With r²SCAN, we obtain for Co8MnS8 in Fm-3m a 400–700 nm absorption cross section per volume of a sphere in water in the small-particle limit of 23 μm²/μm³ and a 700–1350 nm absorption cross section per volume of a sphere in water in the small-particle limit of 5.6 μm²/μm³.

With r²SCAN, we obtain for Rh3Ir4 intermetallic in I4/mmm a 400–700 nm absorption cross section per volume of a sphere in water in the small-particle limit of 6.4 μm²/μm³ and a 700–1350 nm absorption cross section per volume of a sphere in water in the small-particle limit of 1.7 μm²/μm³.

Calculations on the neptunium nitride Np2N in P-3m1 with r²SCAN yield a bare Drude plasma energy of 2.73 eV, a smallest principal Drude plasma energy ħω_p of 2.39 eV, a position of the lowest plasmon resonance of 16.76 eV, an absorptance averaged over the solar spectrum in the opaque limit of 46 %, a daylight transmittance of a 10 nm film of 21 % and a hyperbolic spectral bandwidth Δ(ħω) of 0.00 eV.

With r²SCAN+rVV10, we obtain for Ba8BiBr4Sb3 in R-3m a Sb quadrupolar coupling constant CQ (absolute value) of 80.0 MHz and a highest Sb NQR frequency of 24.0 MHz.

With HSE, we obtain for C16H17NO5S in P-1 a computed bandgap of 3.05 eV.

With r²SCAN, we obtain for In4Sn intermetallic in C2/m a formation energy from the elements of 0.05 eV atom⁻¹.

Calculations on CuAu2ZnAl in P21/m with r²SCAN yield a Bader partial charge averaged over Cu sites of 0.06 e, a Bader partial charge averaged over Au sites of -1.19 e, a Bader partial charge averaged over Zn sites of 0.46 e and a Bader partial charge averaged over Al sites of 1.86 e.

With r²SCAN, we obtain for the bismuth magnesium zirconium oxide Bi2MgZrO6 in R3 a B0 of 85 GPa.

With HSE, we obtain for B2CaO4 in Cc a computed smallest direct gap of 7.88 eV and a computed E_gap with SO coupling of 7.75 eV.

With r²SCAN+rVV10, we obtain for Sr2Pd2Sb3 in Cmcm a ρλ along the worst axis of 73.4 ×10⁻¹⁶ Ω m².

With r²SCAN, we obtain for BaPdIn2Si in I4mm a 400–700 nm absorption cross section per volume of a sphere in water in the small-particle limit of 16 μm²/μm³ and a 700–1350 nm absorption cross section per volume of a sphere in water in the small-particle limit of 7.5 μm²/μm³.

With r²SCAN shifted to the HSE06 gap, we obtain for Sr2ZnNpO6 in C2/m a direct absorption onset at α = 1 μm⁻¹ of 4.17 eV, a computed absorption onset relative to the band gap of 0.40 eV, a direct absorption onset at α = 10 μm⁻¹ of 4.57 eV, a coefficient of direct absorption for 589 nm light of 0.00 per μm and an ideal solar cell efficiency for a 0.5 μm thick absorber with direct absorption only of 0.0 %.